r2SCAN+rVV10 predicts that P42/nmc Nb4O5(100) on P63/mmc Ru(0001), fit 2 has a work of separation (WoS) of 3.88 J/m^2, a minimum interfacial distance of 2.22 angstrom and a contact potential difference (CPD) of -0.907 eV.

r2SCAN+rVV10 gives a Be(0001) (P63/mmc)/NiSi(111) (Pnma) stack, lattice match 2 a work of separation (WoS) of 3.17 J/m^2, a minimum interfacial distance of 2.03 angstrom and a contact potential difference (CPD) of 0.922 eV.

r2SCAN+rVV10 predicts that P21/c Co2Al9(001) on F-43m SiC(110), fit 4 (remark: this method failed a lab check: work of separation) has a work of separation (WoS) of 3.22 J/m^2.

r2SCAN+rVV10 gives an In(101) (I4/mmm)/MgB2(10-11) (P6/mmm) stack a work of separation (WoS) of 1.44 J/m^2, a minimum interfacial distance of 2.40 angstrom and a contact potential difference (CPD) of 0.425 eV.

r2SCAN+rVV10 gives a TiW(110) (Fd-3m) [bcc (110)]/BP(110) (F-43m) stack (remark: this method failed a lab check: work of separation) a work of separation (WoS) of 4.55 J/m^2.

r2SCAN+rVV10 gives Pm-3m CuAu3(100) on P21/m HfSe3(001) (remark: this method failed a lab check: work of separation) a work of separation (WoS) of 1.13 J/m^2.

r2SCAN+rVV10 gives Pnma PtSi(100) on Pmn21 Cu3AsS4(010) (remark: this method failed a lab check: work of separation) a work of separation (WoS) of 1.87 J/m^2.

r2SCAN+rVV10 gives a LaInO3(110) (Pnma)/MoSe2(0001) (P63/mmc) stack a work of separation (WoS) of 0.357 J/m^2, a minimum interfacial distance of 3.17 angstrom and an interfacial dipole energy of -0.305 eV.

r2SCAN+rVV10 predicts that an YB12(100) (Fm-3m)/Ca(100) (Fm-3m) stack has a work of separation (WoS) of 2.40 J/m^2, a minimum interfacial distance of 2.41 angstrom and a contact potential difference (CPD) of 2.29 eV.

r2SCAN+rVV10 predicts that a Mg(10-10) (P63/mmc)/YCu5(10-10) (P6/mmm) stack has a work of separation (WoS) of 2.15 J/m^2, a minimum interfacial distance of 2.49 angstrom and a contact potential difference (CPD) of -0.682 eV.

r2SCAN+rVV10 gives Fm-3m Co2FeGa(110) on Fm-3m Co2FeAl(110) a work of separation (WoS) of 5.39 J/m^2, a minimum interfacial distance of 2.45 angstrom and a contact potential difference (CPD) of -0.131 eV.

r2SCAN+rVV10 predicts that a Sn(100) (I41/amd)/Pd4S(110) (P-421c) stack, lattice match 4 has a work of separation (WoS) of 3.10 J/m^2, a minimum interfacial distance of 2.58 angstrom and a contact potential difference (CPD) of -0.750 eV.

r2SCAN+rVV10 predicts that an Ag(110) (Fm-3m)/TlF(001) (Pbcm) stack, lattice match 3 (remark: this method failed a lab check: work of separation) has a work of separation (WoS) of 0.689 J/m^2.

r2SCAN+rVV10 predicts that a ScNi2(111) (Fd-3m)/Fe3Al(111) (Fm-3m) stack has a work of separation (WoS) of 3.80 J/m^2, a minimum interfacial distance of 2.17 angstrom and a contact potential difference (CPD) of 1.06 eV.

r2SCAN+rVV10 gives a Ga2AsP(100) (P-4m2) [zincblende (110)]/BaMg2As2(0001) (P-3m1) stack a work of separation (WoS) of 0.888 J/m^2, a minimum interfacial distance of 2.45 angstrom and an interfacial dipole energy of 1.40 eV.

r2SCAN+rVV10 predicts that a TbTe(100) (Fm-3m)/Cu15Si4(100) (I-43d) stack has a work of separation (WoS) of 1.69 J/m^2, a minimum interfacial distance of 2.60 angstrom and a contact potential difference (CPD) of -1.37 eV.

r2SCAN+rVV10 predicts that I41/amd YSi2(001) on Fm-3m Pd(100) has a work of separation (WoS) of 5.41 J/m^2, a minimum interfacial distance of 2.33 angstrom and a contact potential difference (CPD) of -0.710 eV.

r2SCAN+rVV10 predicts that R-3m MoB2(10-11) on F-43m GaSb(110) (remark: this method failed a lab check: work of separation) has a work of separation (WoS) of 2.11 J/m^2.

r2SCAN+rVV10 predicts that a PbTiO3(210) (P4mm)/CaHBr(001) (P4/nmm) stack has a work of separation (WoS) of 0.580 J/m^2, a minimum interfacial distance of 2.33 angstrom and an interfacial dipole energy of -0.236 eV.

r2SCAN+rVV10 gives Im-3m Ir3Ge7(110) on P212121 BaSiO3(001) (remark: this method failed a lab check: work of separation) a work of separation (WoS) of 0.624 J/m^2.

r2SCAN+rVV10 predicts that an Ag3Sn(100) (Pmmn)/CoSi(111) (P213) stack has a work of separation (WoS) of 2.55 J/m^2, a minimum interfacial distance of 2.48 angstrom and a contact potential difference (CPD) of -0.651 eV.

r2SCAN+rVV10 predicts that a CaSe(100) (Fm-3m)/SiC(110) (F-43m) stack has a work of separation (WoS) of 0.627 J/m^2, a minimum interfacial distance of 2.56 angstrom and an interfacial dipole energy of -1.54 eV.

r2SCAN+rVV10 gives a RbLaS2(0001) (R-3m)/Sb2Te3(0001) (R-3m) stack a work of separation (WoS) of 0.224 J/m^2, a minimum interfacial distance of 3.84 angstrom and an interfacial dipole energy of -1.87 eV.

r2SCAN+rVV10 predicts that Ia-3 La2O3(110) on Fm-3m Na2O(110) has a work of separation (WoS) of 1.63 J/m^2, a minimum interfacial distance of 2.22 angstrom and an interfacial dipole energy of 0.0102 eV.

r2SCAN+rVV10 gives an InP(100) (F-43m)/PtS2(0001) (P-3m1) stack a work of separation (WoS) of 0.347 J/m^2, a minimum interfacial distance of 2.78 angstrom and an interfacial dipole energy of -0.0707 eV.

r2SCAN+rVV10 gives Ga(010) on top of LaScO3(001) (remark: this method failed a lab check: a work of adhesion's change between two substrates) an interfacial cleavage energy of 1.07 J/m^2, a work of adhesion (capped at twice the metal surface energy) of 1.07 J/m^2 and a Young's contact angle of 101 deg.

r2SCAN+rVV10 gives a Mg3Sb2(10-11) (P-3m1)/SnSe(100) (Pnma) stack a work of separation (WoS) of 0.504 J/m^2, a minimum interfacial distance of 2.64 angstrom and an interfacial dipole energy of -0.0607 eV.

r2SCAN+rVV10 gives a Sr3SiO5(100) (P4/ncc)/Tl2PtCl6(100) (Fm-3m) stack a work of separation (WoS) of 0.868 J/m^2, a minimum interfacial distance of 2.27 angstrom and an interfacial dipole energy of -2.90 eV.

r2SCAN+rVV10 predicts that P4/mmm CoPt(101) on Pbcm PbO(100) (remark: this method failed a lab check: work of separation) has a work of separation (WoS) of 1.03 J/m^2.

r2SCAN+rVV10 gives a BeSiN2(100) (Pna21)/MgO(100) (Fm-3m) stack a work of separation (WoS) of 1.47 J/m^2, a minimum interfacial distance of 1.74 angstrom and an interfacial dipole energy of 2.34 eV.

r2SCAN+rVV10 predicts that an InGaP2(100) (P-4m2) [zincblende (110)]/SrTiO3(110) (Pm-3m) stack has a work of separation (WoS) of 1.19 J/m^2, a minimum interfacial distance of 2.21 angstrom and an interfacial dipole energy of 1.11 eV.

r2SCAN+rVV10 gives Ga(010) on top of Ta-ended tungsten carbide-structured TaN(0001) an interfacial cleavage energy of 3.76 J/m^2, a Young's contact angle of 0 deg and a film–substrate separation of 2.16 angstrom.